DFT results

LDA predicts that Ag2GeO4Pb (P-3m1) has an a of 3.256 angstrom, a lattice parameter c of 12.68 angstrom, a density of 7.981 g/cm^3, an average distance from each atom to its closest neighbor of 2.068 angstrom, a shortest Ge nearest-neighbour distance of 2.098 angstrom and a longest Ge–neighbour distance in the first coordination sphere of 2.098 angstrom.
PBE+U predicts that SrNdCo4O7 (C2) has a heat of formation of -2.04 eV per atom.